| formula | symmetry | functional | remark | result |
|---|---|---|---|---|
| Pt₂Cu | Pnma, #62 | r2SCAN meta-GGA | - | interband contribution to ε2 at 0.5 eV 203; interband contribution to ε2 at 0.75 eV 96; interband contribution to ε2 at 1 eV 54; interband contribution to ε2 at 1.25 eV 37; interband contribution to ε2 at 1.5 eV 27; interband contribution to ε2 at 2 eV 18 |
| AgCrMo2O8 | P-3m1 | r2SCAN+U shifted to the HSE06 gap | - | refractive index perpendicular to the c axis at 589 nm 2.13; n (E ∥ c, λ = 589 nm) 2.12 |
| TlLaMgTe₃ | Cmcm, #63 | r2SCAN+rVV10 | - | calculated direct band gap 2.03 eV; calculated fundamental gap including spin–orbit effects 1.76 eV |
| Mg4SiS6 | Cc | r2SCAN meta-GGA | - | average Bader volume of Mg 6.4 Å³; average Bader volume of Si 5.2 Å³; average Bader volume of S 34.4 Å³ |
| ZrFe₃Zn₉ | C2/m, #12 | r2SCAN meta-GGA | - | magnetic polarization J 0.16 T; DOS spin polarization at EF -16 % |
| YRh5P2 | Immm | r2SCAN meta-GGA | - | g(EF) 0.55 per eV per atom |
| Hf₄ZrN₄ | I4/m, #87 | r2SCAN meta-GGA | - | average volume per atom 13.0 A^3/atom |
| double perovskite Cs₂AgAsBr₆ | - | HSE06 hybrid DFT | - | calculated band gap Eg 1.39 eV |
| YAg₂Au₄Al | R-3m, #166 | r2SCAN meta-GGA | elastically unstable | density 12.6 g/cm3 |
| Pd₃Ag₂ | R-3m, #166 | r2SCAN meta-GGA | - | log-log slope of magnetic moment versus volume 0.98; bulk modulus B 147 GPa |
| ordered NaIn₀.₅Ga₀.₅F₃ | R3, #146 | HSE06 hybrid DFT | - | calculated band gap Eg 4.41 eV |
| YbPdSn₂ | Cmcm, #63 | r2SCAN meta-GGA | metallic, and in good metals electrons carry most of the heat | Pugh's ductility index (B/G) 2.71; longitudinal elastic wave velocity (vl) 3.43 km s⁻¹; transverse elastic wave velocity vt 1.71 km s⁻¹; Debye velocity 1.91 km s⁻¹; T_Debye 201 K; minimum lattice thermal conductivity 0.47 W/m-K |